Calculated properties

Formula	Symmetry	System	Theory	ΔE_f [eV atom⁻¹]
cubic Ba8Sr8Ca8Mo7TeO48	F-43m	-	r²SCAN	-2.88
monoclinic Gd2SiO5	-	-	r²SCAN	-3.57
fcc Nd	-	spin-restricted	r²SCAN	0.01
Sc5Ag3	P4/mmm	-	r²SCAN	-0.19